With DFT-PBEsol, we obtain for a two-dimensional structure of Al5InTe3Se3 an energy of mixing from In2TeSe and Al2TeSe as such sheets of 5.825 meV/atom.
Calculations on a two-dimensional structure of AlIn5Te3Se3 with LAK (remark: doubtful: it includes the strain energy of another functional's geometry) yield an energy of mixing from In2TeSe and Al2TeSe as such sheets of 0.538 meV/atom.